First-principles data

PBEsol ΔSCF on r2SCAN+rVV10 geometries run on bare, unpassivated (0001) surface of the α polymorph of Al₂O₃, surface O atom (bonded to 5 Al; 2.2 Å below the adsorbate-free surface's top heavy atom; one of 3 alike) beside the adsorbed product of the step SiMe3(NMe2) → SiMe3* + NMe2*, coverage 0.73 per nm² (remark: its lab check passed, but had no case like this; the product may have lower forms) finished: oxygen 1s ionisation energy referred to the adsorbate-free surface's vacuum level after calibration against a single measured line = 535.90 eV, O 1s BE shift from the substrate signal = 0.44 eV
HSE06 ΔSCF on r2SCAN+rVV10 geometries run on bare non-crystalline InGaZnO₄, surface O atom (bonded to 3 Zn, and to Ga of the adsorbate; 1.7 Å below the adsorbate-free surface's top heavy atom) beside reacted GaEt3 (split into C4H10Ga (on O) and C2H5 (on Ga)), coverage 0.86 per nm² (remark: its lab check passed, but had no case like this; one small patch, and a learned potential made the glass; other products may be lower) finished: oxygen 1s ionisation energy referred to the adsorbate-free surface's vacuum level after calibration against a single measured line = 535.96 eV, O 1s BE shift from the substrate signal = -0.09 eV
PBEsol ΔSCF on r2SCAN+rVV10 geometries run on OH-terminated α-cristobalite SiO₂(101) bearing 4.9 single Si–OH groups per square nanometer, O atom (in a molecule with no bond to the surface; bonded to H and C; donating an H bond to O) of intact adsorbed EtCOOH, coverage 0.61 per nm² (remark: its lab check passed, but had no case like this) finished: oxygen 1s ionisation energy referred to the adsorbate-free surface's vacuum level after calibration against a single measured line = 539.29 eV, O 1s BE shift from the substrate signal = 1.35 eV
r2SCAN ΔSCF on r2SCAN+rVV10 geometries run on hydroxylated monoclinic HfO₂(1̄11) surface (2.3 terminal OH/nm², 2.3 bridging OH/nm²), surface O atom (bonded to Hf, and to Hf of the adsorbate; accepting an H bond from O; level with the adsorbate-free surface's top heavy atom) beside the adsorbed product of the step O-Hf(NEtMe)3* → O-HfH(NEtMe)2* + MeN=CHMe (earlier: Hf(NEtMe)4 binds at O-H and loses NEtMe as HNEtMe), coverage 0.76 per nm² (remark: its lab check passed, but had no case like this; the product may have lower forms) finished: oxygen 1s ionisation energy referred to the adsorbate-free surface's vacuum level after calibration against a single measured line = 535.11 eV, O 1s BE shift from the substrate signal = -0.09 eV, O 1s core-level shift excluding final-state screening, relative to the same line of the substrate = -0.13 eV, final-state component of the O 1s CLS (referenced to the substrate line) = 0.04 eV
r2SCAN ΔSCF on r2SCAN+rVV10 geometries run on O-covered Ir(111) (0.25 ML, fcc sites, 2×2), O atom (bonded to C) of intact adsorbed COS, coverage 0.98 per nm² (remark: its lab check passed, but had no case like this; at best metastable, as a reacted form is lower) finished: EB(O 1s) (EF = 0, calibrated to one experimental line) = 530.17 eV
r2SCAN ΔSCF on r2SCAN+rVV10 geometries run on OH-terminated anatase TiO₂(001) (4.7 terminal OH nm⁻²), O atom (in C9H21O6Ti; bonded to 2 O) of the adsorbed product of the step O-Ti(OiPr)3* + O3 → O-Ti(OiPr)2(OCMe2-OOOH)* (earlier: Ti(OiPr)4 binds at O-H and loses OiPr as iPrOH), coverage 0.78 per nm² (remark: its lab check passed, but had no case like this; the real surface's full reconstruction is left out; the product may have lower forms; less sure, as electrons probably drifted into a level that the hole pulls down) finished: oxygen 1s ionisation energy referred to the adsorbate-free surface's vacuum level after calibration against a single measured line = 539.79 eV, O 1s BE shift from the substrate signal = 4.14 eV, final-state component of the O 1s CLS (referenced to the substrate line) = 1.38 eV
RPBE ΔSCF on r2SCAN+rVV10 geometries run on Ru(0001) with one fcc-bound H atom per top-layer Ru atom, O atom (in C4H9O; bonded to C, and to 3 Ru of the surface) of reacted butanal (turned into C4H9O (with H from the slab, on Ru)), coverage 0.99 per nm² (remark: its lab check passed, but had no case like this; other products may be lower) finished: EB(O 1s) (EF = 0, calibrated to one experimental line) = 531.27 eV